When Ge3SiO8 (Cmmm) is calculated with G0W0 from r2SCAN, the complexity factor of the holes by G0W0 is 1.0, the hole mass by G0W0, in the lightest direction is 1.20 mₑ, the hole mass by G0W0, in the heaviest direction is 1.77 mₑ, the assured complexity factor of the holes by G0W0 is 1.0 and the assured density-of-states mass of the holes by G0W0 is 1.35 mₑ.
When Ra₂HfO₄ (Pbam) is calculated with G0W0 from r2SCAN, the complexity factor of the holes by G0W0 is 1.8, the hole mass by G0W0, in the lightest direction is 1.24 mₑ, the hole mass by G0W0, in the heaviest direction is 2.18 mₑ, the assured complexity factor of the holes by G0W0 is 1.8 and the assured density-of-states mass of the holes by G0W0 is 2.41 mₑ.
We ran G0W0 from r2SCAN on beta-cristobalite-type GeO2 (I-42d) and found that its complexity factor of the holes by G0W0 is 4.6, its hole mass by G0W0, in the lightest direction is 4.26 mₑ, its hole mass by G0W0, in the heaviest direction is 5.37 mₑ, its assured complexity factor of the holes by G0W0 is 2.1 and its assured density-of-states mass of the holes by G0W0 is 8.96 mₑ.